SevenNet-0 (machine-learned potential) predicts that Zr$_2$Pt$_2$GeSi [R3m] has a C44 of 20.20 GPa, a Poisson's ratio (Hill) of 0.433, a longitudinal wave speed c$_L$ in a polycrystal of 4.247 km s⁻¹, a speed of sound (shear waves, polycrystal) of 1.463 km s⁻¹ and a Debye temperature from elastic constants of 183.5 K.

Stillinger-Weber (force field) predicts that Hg$_7$SeTe$_6$ [R3m] has a C44 of 13.40 GPa, a Poisson's ratio (Hill) of 0.346, a longitudinal wave speed c$_L$ in a polycrystal of 2.792 km s⁻¹, a speed of sound (shear waves, polycrystal) of 1.353 km s⁻¹ and a Debye temperature from elastic constants of 141.4 K.

PET-OMat-S (machine-learned potential) predicts that Cu$_4$SnAs$_{10}$ [R3m] has a C44 of 20.55 GPa, a Poisson's ratio (Hill) of 0.141, a longitudinal wave speed c$_L$ in a polycrystal of 3.297 km s⁻¹, a speed of sound (shear waves, polycrystal) of 2.131 km s⁻¹ and a Debye temperature from elastic constants of 244.1 K.

PBEsol gives La$_3$AuGa$_2$ [P4/mmm] a C44 of 29.66 GPa, a direction-averaged ω$_p$ of 3.862 eV, an in-plane Drude plasma frequency of 3.639 eV, an intraband plasma energy for polarisation parallel to the c axis of 4.273 eV, a directionally averaged resistivity–mean free path product of 15.19 10⁻¹⁶ Ω m² and an in-plane ρλ product of 18.09 10⁻¹⁶ Ω m².

PBEsol gives Ba3Fe2PbS9 [P-3m1] a C44 of -4.23 GPa and a maximum spin magnetic moment on a single atom of 2.415 μB.

SevenNet-0 (machine-learned potential) predicts that CsLiHfF$_6$ [P312] has a C44 of 9.34 GPa, a Poisson's ratio (Hill) of 0.308, a longitudinal wave speed c$_L$ in a polycrystal of 2.839 km s⁻¹, a speed of sound (shear waves, polycrystal) of 1.496 km s⁻¹ and a Debye temperature from elastic constants of 185.5 K.

PET-OMAD-S (machine-learned potential) gives SrMgGa$_4$ [P-6m2] a C44 of 25.63 GPa, a Poisson's ratio (Hill) of 0.297, a longitudinal wave speed c$_L$ in a polycrystal of 3.837 km s⁻¹, a speed of sound (shear waves, polycrystal) of 2.060 km s⁻¹ and a Debye temperature from elastic constants of 249.7 K.

PET-OMat-S (machine-learned potential) predicts that TaNiP [P-6m2] has a C44 of 140.2 GPa, a Poisson's ratio (Hill) of 0.292, a longitudinal wave speed c$_L$ in a polycrystal of 5.913 km s⁻¹, a speed of sound (shear waves, polycrystal) of 3.204 km s⁻¹ and a Debye temperature from elastic constants of 446.9 K.

PET-OMat-S (machine-learned potential) predicts that CrMoPt$_8$ [P4/m] has a C44 of 123.0 GPa, a Poisson's ratio (Hill) of 0.319, a longitudinal wave speed c$_L$ in a polycrystal of 4.320 km s⁻¹, a speed of sound (shear waves, polycrystal) of 2.228 km s⁻¹ and a Debye temperature from elastic constants of 299.8 K.

PBEsol predicts that Li2MgHgBi2 [P-4m2] has a C44 of 18.36 GPa, a Poisson's ratio (Hill) of 0.302, a longitudinal wave speed c$_L$ in a polycrystal of 2.845 km s⁻¹, a speed of sound (shear waves, polycrystal) of 1.514 km s⁻¹ and a Debye temperature from elastic constants of 169.8 K.

PBEsol gives Hg$_2$ZnSeTe$_2$ [I-4m2] a C44 of 23.36 GPa, a Poisson's ratio (Hill) of 0.344, a longitudinal wave speed c$_L$ in a polycrystal of 3.083 km s⁻¹, a speed of sound (shear waves, polycrystal) of 1.503 km s⁻¹ and a Debye temperature from elastic constants of 161.2 K.

MACE-MPA-0 (machine-learned potential) gives Y$_2$AgAuTe [P-6m2] a C44 of 18.41 GPa, a Poisson's ratio (Hill) of 0.348, a longitudinal wave speed c$_L$ in a polycrystal of 3.507 km s⁻¹, a speed of sound (shear waves, polycrystal) of 1.693 km s⁻¹ and a Debye temperature from elastic constants of 188.9 K.